DFT results

monoclinic CuInSeS in No. 9 | r²SCAN | polycrystalline shear modulus in the Voigt-Reuss-Hill approximation 25.39 GPa | E_Hill 67.62 GPa | ΔE_mix vs. I4̄2d CuInSe₂ and I4̄2d CuInS₂ 1.993 meV/atom | Poisson's ratio (Voigt–Reuss–Hill average) 0.332 | polycrystalline longitudinal elastic wave velocity vl 4.377 km s⁻¹ | speed of sound (shear waves, polycrystal) 2.196 km s⁻¹
trigonal Na₂CdSTe in No. 156, (112̄0) surface, 6.8 Å slab | MS-PBEl | E_vac − E_CBM 2.76 eV
orthorhombic ScNb₂B₄ in No. 71, (010) surface, 8.4 Å slab | HSE06 | average DOS within approximately ±0.2 eV of the Fermi level 0.458 states/eV per atom
Ni₅Al, (010) slab, ~11 Å thick ({110} of the parent cubic lattice) | r²SCAN | calculated band gap Eg 0.00 eV
trigonal Rh₂Co in No. 164 | r²SCAN+rVV10 | E_form 0.04 eV/atom
monoclinic CoPdNi in No. 12 | PET-OMat-S (machine-learned potential) | frequency of the lowest Γ-point optical mode (negative values denote imaginary frequencies) 114.8 1/cm
tetragonal HfZr₃VN₅ in No. 107, (110) surface, 4.5 Å slab | HSE12s (remark: not the ground state; doubtful: this k-mesh is coarse for a metal) | work function Φ 2.40 eV
tetragonal Sc₄PdAg₃ in No. 123, (110) surface, 7.1 Å slab | HSE06 | calculated band gap Eg 0.00 eV
tetragonal MgY₅Sc₄ in No. 123 | r²SCAN | calculated band gap Eg 0.00 eV
Sr2Y2Au2Se3S3 in Pm | HSE06 | calculated band gap Eg 1.42 eV
orthorhombic ZrNbFe₂P₂ in No. 31 | LDA | cell volume per atom 12.8 Å³/atom
tetragonal Pd₅Ni₃ in No. 123 | r²SCAN | average DOS within approximately ±0.4 eV of the Fermi level 1.044 states/eV per atom | spin polarization around the Fermi energy -70.98 % | largest local spin magnetic moment μ_spin 1.075 μB
NbRh₂Al₃, (110) slab, thickness t ≈ 8 Å (ordered-cell indices) | HSE06 | average DOS within approximately ±0.2 eV of the Fermi level 0.464 states/eV per atom
cubic Ba₂SnBiO₆ in No. 225 | r²SCAN | unit-cell parameter a 8.510 Å
orthorhombic CsY₂F₇ in No. 65, V_F⁰ defect (site 1 of 3), periodic cell with 40 atoms | r²SCAN+D3(BJ) | cell spin magnetic moment 1 μB | largest local spin magnetic moment μ_spin 0.057 μB
monoclinic MgBi₂O₄ in No. 12, As_O defect (next to 1 Bi and 2 Mg), site fraction 1/16 | LDA | calculated energy separation between the highest filled and lowest empty states 0.101 eV
In2Ga2Al3Sb7 in Imm2, Zn substituting for Al (site 1 of 2), 1 in 6 | PBEsol | ΔE_sub 0.45 eV
hexagonal Sc₆PtTe₂ in No. 189, (101̄0) surface, 20.1 Å slab | r²SCAN | γ_surf 0.84 J/m²
beta-Hg in No. 139, Hgᵢ⁰ defect, periodic cell with 32 atoms | r²SCAN (remark: doubtful) | average DOS within approximately ±0.4 eV of the Fermi level 0.184 states/eV per atom
rhombohedral GaAl₂BAs₄ in No. 160, Al_As⁰ defect (next to 1 Al and 3 B), periodic cell with 32 atoms | HSE12 (remark: doubtful: the moment doesn't fit the electron count, so bands are partly filled on this k-mesh) | calculated energy separation between the highest filled and lowest empty states 0.000 eV | cell spin magnetic moment 1 μB | largest local spin magnetic moment μ_spin 0.133 μB
hexagonal Ca₃Sn in No. 176, (0001) surface, 11.0 Å slab | PBEsol | γ_surf 0.72 J/m²
SrPd₂InSn, (100) slab, thickness t ≈ 9 Å (ordered-cell indices), Si substitution at the outermost Sn sites | HSE06 | work function Φ 3.58 eV
monoclinic Al₂NP in No. 8, (010) surface, 6.9 Å slab | HSE06 | calculated band gap Eg 2.54 eV
Ta3Ti3WCo5 in Imm2 | r²SCAN | calculated band gap Eg 0.00 eV